With r²SCAN, we obtain for CoNiAs (cobalt nickel arsenide) [Amm2, No. 38] a maximum atomic magnetic moment μ_max of 1.39 μ_B, a saturation magnetic polarisation J_s of 0.00 T, an absolute DOS spin polarization at E_F of 0.00 % and an energy of the lowest non-ferromagnetic order relative to the ferromagnetic state of -96 meV per magnetic atom.